{"formula": "initially clean amorphous HfO2 after adsorption of 2.5 HCl/nm²", "case": "reaction HCl(g) → HCl(surface, split or whole), in-plane supercell area: 1.20 nm2", "xc": "rev-vdW-DF2//r²SCAN+rVV10", "remark": "not checked against measurements; a rebuilt layer, which a real surface needn't reach; one patch of a glass that a learned potential made", "mean reaction energy (from zero up to this coverage) [eV]": -1.81, "mean reaction energy (from 0.8 per nm² up to this coverage) [eV]": -1.50}
{"formula": "initially bare Cu(111), after adsorbing 13.7 O per nm²", "case": "reaction O(g) → O(surface), 0.66 nm² cell", "xc": "r²SCAN+rVV10", "remark": "this method missed its lab check; a rebuilt layer, which a real surface needn't reach", "mean reaction energy (from zero up to this coverage) [eV]": -4.45}
{"formula": "H-covered Al(110) at a coverage of 8.9 H atoms/nm², starting from the clean surface", "case": "reaction H(g) → H(surface), in-plane supercell area: 0.90 nm2", "xc": "r²SCAN+rVV10", "remark": "this method missed its lab check; a rebuilt layer, which a real surface needn't reach", "mean reaction energy (from zero up to this coverage) [eV]": -2.36}